Computed values

We ran HSE06 on r2SCAN geometries on a Ga atom (bonded to 4 O at 1.80 to 1.87 Å) (the lower in coupling of 2 such) in amorphous In-Ga-Zn oxide (In:Ga:Zn = 1:4:1) (defect-free, quenched sample 2) (remark: such values missed their lab check; a learned potential made the glass) and found that its C_Q (e²qQ/h) of ⁷¹Ga is 14.5 MHz.
When the gas-phase dissociative ionization e⁻ + HfCpH → HfCp⁺ + H + 2 e⁻ is calculated with ωB97M-V//ωB97X-D3(BJ) (remark: not checked against measurements; a ground state's spin is unsure; spin-contaminated; a structure keeps a stray imaginary mode), the thermochemical threshold E$_{th}$(0 K) is 9.07 eV.
When a Ga atom (bonded to 5 O; 3.75 Å from the defect) at an O vacancy (charge +2; the missing O was bonded to 3 In and 1 Ga; nearest metals Ga at 2.1 Å, In at 2.5 Å, In at 2.5 Å, In at 2.6 Å and Zn at 2.8 Å) in amorphous In-Ga-Zn-O (In:Ga:Zn = 4:1:1) is calculated with HSE06 on r2SCAN geometries (remark: such values missed their lab check; a learned potential made the glass), the C_Q (e²qQ/h) of ⁷¹Ga is 7.9 MHz.
When an In atom (bonded to 6 O; 3.56 Å from the defect) at an O vacancy holding one H (charge +1; as H on metal; the missing O was bonded to 1 In, 1 Ga and 2 Zn; nearest metals Ga at 2.0 Å, Zn at 2.2 Å, Zn at 2.4 Å, In at 3.0 Å and Ga at 3.1 Å) in a-InGaZnO$_4$ is calculated with LAK on r2SCAN geometries (remark: such values missed their lab check, which had only other elements; a learned potential made the glass), the C_Q(¹¹⁵In) is -102 MHz.
When F-decorated O vacancy near the interface of amorphous SiO$_2$ on amorphous InGaZnO$_4$ (6.4 Å into the amorphous InGaZnO4 from interface 1) is calculated with r²SCAN (remark: one site in one model; a nearby site is lower; a lower state of another sort isn't counted; a lower structure may be missing; not checked against measurements), the reaction energy of passivation with F$_2$ as the atomic reservoir, E$_F$ at midgap of amorphous InGaZnO$_4$ (negative if exothermic) is -3.92 eV and the ΔE$_{pass}$ for HF → passivated defect + 1/2 H$_2$, E$_F$ at midgap of a-InGaZnO$_4$ (negative = exothermic) is -1.10 eV.
When gaseous AlH2(tBu) (name: (tert-butyl)dihydridoaluminium) is calculated with binary-encounter-Bethe (BEB) theory on Hartree-Fock orbitals with an ωB97M-V threshold (remark: not checked against measurements), the electron collisional ionisation rate coefficient in a Maxwellian plasma with kT_e = 2 eV is 3.9e-16 m³/s, the electron collisional ionisation rate coefficient in a Maxwellian plasma with kT_e = 3 eV is 3.1e-15 m³/s, the electron collisional ionisation rate coefficient in a Maxwellian plasma with kT_e = 5 eV is 2e-14 m³/s and the electron collisional ionisation rate coefficient in a Maxwellian plasma with kT_e = 10 eV is 1e-13 m³/s.
We ran r2SCAN ΔSCF on r2SCAN+rVV10 geometries on a C atom (bonded to 2 H, N and C; one of 2 alike) of intact adsorbed trimethyl(pyrrolidino)silane on amorphous HfO2 with 6.7 OH per nm² (coverage 0.84 per nm²) (remark: not checked against measurements; one small patch, and a learned potential made the glass) and found that its core-level C 1s binding-energy shift (relative to C bonded to 2 H, N and C in gaseous SiMe3(NC4H8)) is -1.11 eV, its initial-state part of the C 1s shift (relative to C bonded to 2 H, N and C in gaseous SiMe3(NC4H8)) is 0.11 eV and its final-state (screening) part of the C 1s shift (relative to C bonded to 2 H, N and C in gaseous SiMe3(NC4H8)) is -1.22 eV.
When the As_Cu defect 3.6 Å below the Cu(100) surface is calculated with BEEF-vdW on rescaled rev-vdW-DF2 geometries (remark: the same calculation in rev-vdW-DF2 missed its lab check on pure metals), the substitution energy E$_{sub}$ with AsH$_3$ gas minus 3/2 H$_2$ as the As reservoir and solid Cu as the Cu reservoir is -0.48 eV and the solute segregation energy (zero at the corresponding site 5.4 Å deep, negative where this site is more stable) is 0.03 eV.
We ran harmonic transition-state theory on rev-vdW-DF2 on the reaction RhCp(CO)2* → Rh(CO)2* + (Cp)* on Rh(111) precovered with 5.7 NH per nm² (1.57 nm² cell) (remark: this method missed its lab check on clean surfaces' barriers; the barrier may be too high, as the path starts above the reactants' lowest state; DFT didn't follow the whole path; may be too fast, as any rise to the separated fragments isn't counted) and found that its log10(k$_1$/s⁻¹), forward step, T = 200 °C is 2.1, its log10(k$_1$/s⁻¹), forward step, T = 300 °C is 3.9, its log10(k$_1$/s⁻¹), forward step, T = 400 °C is 5.3 and its decadic logarithm of the reactive sticking coefficient at 300 °C in the absence of blocking by the layer is 0.0.
We ran ωB97M-V//ωB97X-D3(BJ) on gaseous AlMe2(GeH3) (name: (germyl)dimethylaluminium) and found that its energy of the relaxed cation relative to the cation at the neutral geometry is -0.84 eV.
We ran RPBE on rescaled rev-vdW-DF2 geometries on Si in place of one Al atom in the top plane of the Al/Rh-terminated RhAl(110) surface (remark: the same calculation in rev-vdW-DF2 missed its lab check on pure metals) and found that its substitution energy of Si for Al relative to bulk Si and bulk Al is 0.27 eV and its solute segregation energy (zero at the corresponding site 4.3 Å deep, negative where this site is more stable) is -0.47 eV.
We ran LC-ωPBE-D3(BJ)/SMD//B3LYP-D4 on Si-O scission by HO$_2$⁻(aq) (no O-O scission in the anion, SiO$_2$ modeled as the cluster Si(OH)$_2$F-OSi(OH)$_3$) (3 further explicit waters, etchant at 1 mol/L, associative path) (remark: this method missed its lab check) and found that its relative Gibbs energy of the pre-reactive complex (25 °C, separated reactants as zero) is -27.7 kJ mol⁻¹, its Gibbs free energy of the first transition state (Si-O bond formation) relative to the separated reactants at 25 °C is 4.0 kJ mol⁻¹, its G(adduct intermediate) − G(separated reactants) at 25 °C is -25.7 kJ mol⁻¹, its ΔG of TS2 vs. separated reactants (Si–O cleavage, 25 °C) is 28.1 kJ mol⁻¹ and its Gibbs free energy change from the separated reactants to the product complex at 25 °C is -17.1 kJ mol⁻¹.
We ran r2SCAN-D4//ωB97X-D3(BJ) on gaseous GaH3(NH3) (name: amminetrihydridogallium) (remark: not checked against measurements) and found that its first vertical ionization energy is 9.72 eV and its adiabatic ionisation potential (AIP) for forming the cation as weakly bound fragments is 8.50 eV.
We ran HSE06 (partly with r2SCAN force constants) + T-matrix and Boltzmann transport on a Hf substitutional on In in zinc-blende InP (charge +1, no free-carrier scattering, 1e20 defects/cm³) (remark: the same calculation in r2SCAN missed its lab check on dopants that give free carriers) and found that its lattice thermal conductivity at 300 K with defect scattering from the mass difference only is 39.0 W/m-K.
We ran r2SCAN with HSE06 band edges + a polaron self-interaction correction on a Ba substitutional on Zr in m-ZrO$_2$ (remark: such peaks were too low in GaN) and found that its vertical emission energy for radiative electron capture by the -1 state is 2.32 eV.
We ran HSE on a C substitutional on O in α-Al$_2$O$_3$ (charge +1, spin 1/2, about C1 symmetry, nucleus: O with 1 C at 1.56 Å and 3 Al at 1.86 to 2.06 Å, 1.56 Å from the atom with the most spin) (remark: this charge is never the stable one) and found that its ¹⁷O A-tensor eigenvalue of smallest magnitude is 2.16 MHz, its principal component of A(¹⁷O) with the second-largest magnitude is 5.42 MHz, its ¹⁷O HFC principal value A$_{ii}$ (greatest in magnitude) is -15.8 MHz and its core correction A$_{1c}$ to the ¹⁷O Fermi-contact hyperfine coupling is 2.77 MHz.
When Bi on Si's site in diamond cubic Si (space group Fd-3m) (in its lowest form at each charge) is calculated with HSE, the V$_{rel}$ (q = 0) is 13.3 Å³, the biaxial strain coefficient of the formation energy, (001) plane, tensile strain positive, charge state q = 0 is -102 meV/% and the strain coefficient of the formation energy for uniaxial stress along [110], tension positive, charge state q = 0 is -48 meV/%.
When Bi at the Σ7 (321)[-111] symmetric tilt grain boundary in fcc Al (substituting on the most open Al site, one solute atom per 1.19 nm²) is calculated with r²SCAN (remark: this method missed its lab check), the energy of the segregated solute minus that of the solute on a substitutional site in bulk Al is -1.29 eV.
We ran PW6B95-D3(BJ)//ωB97X-D3(BJ) on an intermediate of the gas-phase ligand exchange Ir(MeCp)(cod) + AlH3 → IrH(cod) + AlH2(MeCp) (singlet, with both the old and the new bonds; cod: 1,5-cyclooctadiene) (remark: not checked against measurements) and found that its enthalpy change from the free reactants at 298 K is -64.5 kJ mol⁻¹.
We ran CCSD(T)//PBE0-D3(BJ) on the gas-phase reaction Y(nPr)Cl2 → YCl2 + nPr (remark: not checked against measurements) and found that its BDE at 298 K is 283.3 kJ mol⁻¹.
When a H interstitial defect in 2H-WS$_2$ (space group P6$_3$/mmc) is calculated with HSE, the nearest-neighbor H-S distance (charge state 0) is 1.41 Å and the nearest-neighbor H-S distance (charge state -1) is 1.43 Å.
We ran r2SCAN+rVV10 on lone Mo adatom on a suspended 1H-MoS$_2$ sheet, one layer thick, with a 21.8° tilt boundary of pentagons and heptagons with S-S bonds (where it lands) and found that its q$_{Bader}$(Mo) is 1.16 e, its d$_{min}$(Mo–S) is 2.34 Å and its shortest Mo-Mo separation is 2.54 Å.
When Nb5Sb4 (space group I4/m) (r2SCAN structure) is calculated with HSE06 + Boltzmann transport with a constant mean free path (remark: the same calculation in r2SCAN missed its lab check), the ordinary low-field Hall coefficient R$_H$ for B ∥ a at 295 K (negative for electrons) is -1.52 ×10⁻¹⁰ m³/C, the low-field ordinary Hall coefficient R$_H$ at 295 K for B ∥ c is -15.8 ×10⁻¹⁰ m³/C and the low-field ordinary Hall constant at 295 K, averaged over field directions (positive if hole-like) is -6.30 ×10⁻¹⁰ m³/C.
We ran HSE06-D3(BJ)//r2SCAN+rVV10 on bis(ethylcyclopentadienyl)ruthenium adsorbed on a full inhibitor layer of methanesulfonic acid (bound by MeSO3H + NH2* → CH3SO3* + NH3; 3.4 per nm²) on amorphous Si$_3$N$_4$ surface with 4.3 NH$_2$ nm⁻² and 4.3 NH nm⁻² (1.16 nm² cell) (remark: not checked against measurements; one patch of a glass that a learned potential made; the slab has a lower form) and found that its molecular ΔE$_{ads}$ (negative for binding) is -0.84 eV.